DFT results

Within hybrid DFT (HSE06), an oxygen vacancy defect neighboring lithium substituting for gallium in β-gallium sesquioxide (charge +2, spin 1, on the Ga site with 4 O at a mean 1.84 Å and the O site with 3 Ga at a mean 1.91 Å, about Cs symmetry, nucleus: Ga with 4 O at 1.83 to 1.87 Å, 3.31 Å from the atom with the most spin, mean of 2 alike) (remark: the isotropic part lacks core polarization) is found to have an isotropic ⁶⁹Ga hyperfine coupling a of -9.60 MHz and an axial ⁶⁹Ga hyperfine coupling b (A∥ = a + 2b) of 0.28 MHz.
Within r²SCAN on HSE06 geometries, silicon substituting for gallium neighboring lithium substituting for gallium in wurtzite gallium mononitride (space group P63mc, #186) (charge 0, spin 1/2, about Cs symmetry, nucleus: Ga with 4 N at 1.95 Å, 4.37 Å from the atom with the most spin, mean of 2 alike) (remark: the isotropic part lacks core polarization; in a test radical the isotropic part was over 25% off the all-electron value) is found to have an isotropic ⁶⁹Ga hyperfine coupling a of -9.74 MHz and an axial ⁶⁹Ga hyperfine coupling b (A∥ = a + 2b) of 0.89 MHz.
Tantalum in an interstitial position in cubic gallium monoarsenide (charge +2, spin 3/2, about Td symmetry, nucleus: Ga with 4 As at 2.45 to 2.46 Å, 8.39 Å from the atom with the most spin, mean of 24 alike) was studied in PBEsol on HSE06 geometries (remark: the isotropic part lacks core polarization), where its isotropic ⁶⁹Ga hyperfine coupling a equals 2.02 MHz and its axial ⁶⁹Ga hyperfine coupling b (A∥ = a + 2b) equals 0.14 MHz.
Chromium substituting for gallium in zinc-blende gallium monophosphide (space group F-43m, #216) (charge 0, spin 3/2, about C3v symmetry, nucleus: Ga with 4 P at 2.35 to 2.36 Å, 3.96 Å from the atom with the most spin, mean of 3 alike) was studied in PBEsol on HSE06 geometries (remark: the isotropic part lacks core polarization), where its isotropic ⁶⁹Ga hyperfine coupling a equals 54.0 MHz and its axial ⁶⁹Ga hyperfine coupling b (A∥ = a + 2b) equals 2.05 MHz.